Calculated properties

SiC (P6₃mc, No. 186), Ta on Si's site at the Si core of the Frank partial of vacancy type, 4H polytype, b = 1/4[0001], ξ along ⟨11-20⟩, faulted (0001) plane, lowest-energy core among those searched, 12.3 Å line length per defect
functional: HSE06 on r2SCAN geometries
remark: the same calculation in r2SCAN missed its lab check in Si
binding energy to the dislocation in charge state +1 (positive = attractive): 1.25 eV
binding energy to the dislocation in charge state 0 (positive = attractive): 1.80 eV

Si (Fd-3m), Ag on Si's site at the 90° Shockley partial, Burgers vector 1/6⟨112⟩, line along ⟨110⟩, glide plane (111), core structure: glide set, with the double-period reconstruction, one defect per 15.4 Å of line
functional: HSE06 on r2SCAN geometries
remark: the same calculation in r2SCAN missed its lab check
binding energy to the dislocation (positive = attractive) at a Fermi level 0.09 eV above the VBM: 1.31 eV
binding energy to the dislocation (positive = attractive) at a Fermi level 0.97 eV above the VBM: 1.58 eV

GaAs (F4̄3m, No. 216), As on Ga's site at the Ga core of the Lomer edge dislocation, Burgers vector 1/2⟨110⟩, line along ⟨110⟩, glide plane (001), core structure: 5/7 ring, one defect per 16.0 Å of line
functional: r2SCAN
remark: this method missed its lab check in Si; includes the potential of a charged line, which depends on the cell; the crystal between the cell's cores is strongly sheared
binding energy to the dislocation (positive = attractive) at a Fermi level 0.24 eV above the VBM: 2.07 eV
binding energy to the dislocation (positive = attractive) at a Fermi level 0.37 eV above the VBM: 1.94 eV

ZnSe (F-43m), In on Zn's site at the Se core of the 30° Shockley partial, Burgers vector 1/6⟨112⟩, line along ⟨110⟩, glide plane (111), lowest core structure found, one defect per 16.0 Å of line
functional: r2SCAN
remark: this method missed its lab check in Si; includes the potential of a charged line, which depends on the cell
binding energy to the dislocation in charge state +1 (positive = attractive): 0.86 eV

Nb (Im3̄m, No. 229), Ir on Nb's site at the 1/2⟨111⟩ screw dislocation, 1/2⟨111⟩ dislocation, line along ⟨111⟩, one defect every 8.5 Å along the dislocation
functional: PBEsol
remark: the same calculation in r2SCAN missed its lab check in other metals; only the best place tried, as it's hardly bound or is repelled
binding energy to the dislocation (positive = attractive): -0.09 eV

Ge (Fd3̄m, No. 227), Cr on Ge's site at the 30° Shockley partial, Burgers vector 1/6⟨112⟩, line along ⟨110⟩, glide plane (111), core structure: glide set, with its core atoms paired along the line, one defect per 16.1 Å of line
functional: HSE06 on r2SCAN geometries
remark: the same calculation in r2SCAN missed its lab check in Si; an electronic state is unsure
binding energy to the dislocation in charge state -1 (positive = attractive): 0.89 eV

InP (F4̄3m, No. 216), interstitial H at the In core of the 30° Shockley partial, Burgers vector 1/6⟨112⟩, line along ⟨110⟩, glide plane (111), core structure: glide set, with its core atoms paired along the line, one defect per 16.7 Å of line
functional: r2SCAN
remark: this method missed its lab check in Si; includes the potential of a charged line, which depends on the cell
binding energy to the dislocation (positive = attractive) at a Fermi level 0.56 eV above the VBM: 1.27 eV
binding energy to the dislocation (positive = attractive) at a Fermi level 1.01 eV above the VBM: 1.27 eV

AlSb (F4̄3m, No. 216), Ge on Al's site at the Al core of the 90° Shockley partial, Burgers vector 1/6⟨112⟩, line along ⟨110⟩, glide plane (111), core structure: glide set, with the double-period reconstruction, one defect per 17.5 Å of line
functional: r2SCAN
remark: this method missed its lab check in Si; includes the potential of a charged line, which depends on the cell
binding energy to the dislocation in charge state +1 (positive = attractive): 1.02 eV

GaP (F4̄3m, No. 216), interstitial Li at the Ga core of the 90° Shockley partial, Burgers vector 1/6⟨112⟩, line along ⟨110⟩, glide plane (111), core structure: glide set, with the double-period reconstruction, one defect per 15.4 Å of line
functional: r2SCAN
remark: this method missed its lab check in Si; includes the potential of a charged line, which depends on the cell
binding energy to the dislocation in charge state +1 (positive = attractive): 0.69 eV

AlAs (F-43m), B on Al's site at the As core of the 90° Shockley partial, Burgers vector 1/6⟨112⟩, line along ⟨110⟩, glide plane (111), core structure: glide set, with the double-period reconstruction, one defect per 16.1 Å of line
functional: r2SCAN
remark: this method missed its lab check in Si
binding energy to the dislocation (positive = attractive) at a Fermi level 0.78 eV above the VBM: 0.46 eV
binding energy to the dislocation (positive = attractive) at a Fermi level 1.18 eV above the VBM: 0.97 eV

AlN (P63mc), Sn on Al's site at the threading screw (c-type) dislocation, Burgers vector [0001], line along [0001], lowest core structure found, one defect per 10.0 Å of line
functional: HSE06 on r2SCAN geometries
remark: the same calculation in r2SCAN missed its lab check in Si
binding energy to the dislocation in charge state +1 (positive = attractive): 1.49 eV
binding energy to the dislocation in charge state -1 (positive = attractive): 4.59 eV

Au (Fm3̄m, No. 225), Sc on Au's site at the 1/2⟨110⟩ 60° dislocation, Burgers vector b = 1/2⟨110⟩, ξ = ⟨110⟩, glide on (111), linear defect density of 1 per 8.7 Å
functional: PBEsol
remark: the same calculation in r2SCAN missed its lab check in other metals
binding energy to the dislocation (positive = attractive): 0.04 eV

ZnO (P63mc), Sn on Zn's site at the threading screw (c-type) dislocation, Burgers vector [0001], line along [0001], lowest core structure found, one defect per 10.4 Å of line
functional: r2SCAN
remark: this method missed its lab check in Si; the core shifts or is rebuilt, so it depends on the defects' spacing
binding energy to the dislocation (positive = attractive) at a Fermi level 0.1 eV above the VBM: 1.19 eV
binding energy to the dislocation (positive = attractive) at a Fermi level 1.17 eV above the VBM: 1.19 eV

CdTe (F4̄3m, No. 216), interstitial Na at the perfect screw dislocation, Burgers vector 1/2⟨110⟩, line along ⟨110⟩, core structure: shuffle set, in the middle of a six-membered ring, one defect per 18.5 Å of line
functional: HSE06 on r2SCAN geometries
remark: the same calculation in r2SCAN missed its lab check in Si; the core shifts or is rebuilt, so it depends on the defects' spacing
binding energy to the dislocation (positive = attractive) at a Fermi level 0.12 eV above the VBM: 0.99 eV
binding energy to the dislocation (positive = attractive) at a Fermi level 1.41 eV above the VBM: 0.27 eV

Pt (Fm3̄m, No. 225), Ti on Pt's site at the 1/2⟨110⟩ edge dislocation, Burgers vector b = 1/2⟨110⟩, ξ = ⟨112⟩, glide on (111), linear defect density of 1 per 9.6 Å
functional: r2SCAN on PBEsol geometries
remark: this method missed its lab check in other metals; only the best place tried, as it's hardly bound or is repelled
binding energy to the dislocation (positive = attractive): -0.08 eV

Cu (Fm3̄m, No. 225), Bi on Cu's site at the 1/2⟨110⟩ 60° dislocation, Burgers vector b = 1/2⟨110⟩, ξ = ⟨110⟩, glide on (111), linear defect density of 1 per 7.6 Å
functional: RPBE on PBEsol geometries
remark: the same calculation in r2SCAN missed its lab check
binding energy to the dislocation (positive = attractive): 0.61 eV